r²SCAN molecular dynamics run on bare Cu(100), recoil ejection of Cu from the surface, kick 50° from the outward normal at a random open azimuth to the Cu atom, which has 8 Cu-Cu bonds to the surface and is outermost, 1.01 nm² cell at 0 K, one trajectory after a recoil of 8.799 eV (remark: may be off, as the trajectory didn't conserve energy well) finished: Cu restoring force (t = 128.06 fs) = 1.06 eV/Å, Cu restoring force (t = 164.03 fs) = 0.43 eV/Å